Calculated properties

* Nb2V3Fe (R-3m), -1.5% biaxial strain in the (0001) plane: DFT (PBEsol) DOS within ~0.2 eV of EF 0.959 states/eV per atom, E_strain 5.799 meV per atom, mean in-plane normal stress in the tension-positive convention -4.228 GPa
* Ag5Cu3 (P4/mmm), -1.5% uniaxial strain along [110]: DFT (r2SCAN) a 2.847 angstrom, lattice constant c 14.88 angstrom, ρ 10.06 g/cm3, ⟨dNN⟩ 2.658 angstrom, minimum first-shell coordination distance d_min of Ag 2.687 angstrom, first-shell Ag bond distance (max.) 3.210 angstrom
* Sc3CoAl3Sn2 (P-62m): HSE12s DOS within ~0.2 eV of EF 0.233 states/eV per atom
* Pt5InAs (P4/mmm): DFT (r2SCAN) cell volume per atom 16.4 Å3/atom